compound  space group  system  lab value  functional  remark  static dielectric constant
ordered BaZr0.5Ti0.5O3  Fm-3m  -  -  DFT-PBEsol  -  115.7
NaLi2BrI2  I4/mmm  under 2 GPa  -  DFT-r2SCAN  -  11.7
Mg3Zn3SnO8  C2/m  -  -  DFT-PBEsol  -  15.5
ZnAlSbTe  R3m  +2% uniaxial strain along [1-100], other dimensions held  -  DFT-PBEsol  doubtful  12.8
cesium rubidium bismuth fluoride CsRb2BiF6  R3  -  -  DFT-PBEsol  -  7.0
cesium potassium gold phosphide CsKAuP  P21/m  under 2 GPa  -  r2SCAN+D4  doubtful  10.8
NaAuICl  R3m  -  -  DFT-PBEsol  -  4.8
LaOH  F-43m  -  -  r2SCAN+D3(BJ)  -  16.9
ordered Al1.5Ga0.5O3  Pc  -  -  DFT-PBEsol  -  13.4
YTlGeCl6  P312  -  -  DFT-PBEsol  -  13.9
RbInO2  R-3m  -  -  r2SCAN+D4  -  10.4
perovskite lanthanum scandate  -  uniaxial strain ∥ [010]: -1.2%  unstrained LaScO3 (Pnma): static permittivity = 30 (298 K)  DFT-PBEsol  -  30.6
NbIO4F2  P1  -  -  r2SCAN+D3(BJ)  -  11.1
sodium tellurate  I-42m  -  -  DFT-r2SCAN  -  4.1
rubidium mercury scandium fluoride RbHgScF6  P312  uniaxial strain ∥ [11-20]: -2.4%  -  DFT-r2SCAN  -  7.6
Rb2PdAsP  P21/m  -2.4% (001) biaxial strain  -  DFT-PBEsol  doubtful  12.1